We ran optB88-vdW on trigonal SrCu2GeSb2 (P-3m1) (-1% biaxial strain parallel to (0001)) and found that its N(E) within ~0.2 eV of EF is 0.117 states/eV per atom.